Calculated properties

compound; symmetry; case; method; remark; surface energy [J/m2]
(100)-oriented dicopper tin trisulfide surface; Cmc21, #36; slab thickness = 17.0 Å; DFT-PBEsol; -; 0.31
(010)-oriented In2PdLa2 surface; C2/m, #12; slab thickness = 8.0 Å; DFT-r2SCAN; -; 0.91
(110)-oriented WBaN3 surface; C2/m, #12; slab thickness = 14.9 Å; PET-OMat-S (machine-learned potential); -; 0.52
(0001)-oriented Sn3AgAu3 surface; R-3, #148; slab thickness = 11.5 Å; DFT-r2SCAN; -; 0.38
(110)-oriented Pb3Se2Te surface; P2/m, #10; slab thickness = 3.8 Å; DFT-r2SCAN; -; 0.46
Sr2Pd2Zn3; C2/m; (010) surface, 10.3 Å film; r2SCAN+D3(BJ)-ATM; -; 1.09
(10-10)-oriented GaPdLa surface; P-62m, #189; slab thickness = 18.6 Å; DFT-PBEsol; -; 1.22
RuCo2CuAl4; I4/mmm; (100) surface, 9.8 Å film; PET-OMat-S (machine-learned potential); -; 1.91
SrCa2Au3; P4/mmm; (110) surface, 5.1 Å film; PET-MAD-S 1.6 (machine-learned potential); -; 0.65
(001)-oriented AlAg surface; Fd-3m, #227; slab thickness = 8.0 Å; EAM (force field); -; 1.01
V9W; P21/m; (010) surface, 4.2 Å film; DFT-PBEsol; -; 2.82
(110)-oriented germanium ditelluride surface; I-42d, #122; slab thickness = 10.3 Å; HSE12; doubtful: it includes the strain energy of another functional's geometry; 0.42
(101)-oriented dimanganese boride surface; I4/mcm, #140; slab thickness = 4.7 Å; MACE-MPA-0 (machine-learned potential); -; 2.89
(10-10)-oriented Ir5Cr surface; P-62m, #189; slab thickness = 4.1 Å; DFT-HSE06; doubtful: it includes the strain energy of another functional's geometry; 2.81
Zr2Ag3; P4/nmm; (100) surface, 5.2 Å film; r2SCAN+D3(BJ)-ATM; -; 1.84
TiTaAl; P63/mmc; (10-10) surface, 15.8 Å film; DFT-r2SCAN; -; 2.54